Simulation summary

Compound & Symmetry & Method & Remark & Energy of mixing ΔE$_{mix}$ (reference states: Ge$_3$Si$_5$ and Ge$_3$Sn$_5$, both in space group I$\bar{4}$2m) [meV per atom] \\
\hline
Ge3Sn3Si2 & Cm & DFT (LDA) & doubtful: it includes the strain energy of another functional's geometry & 33.28 \\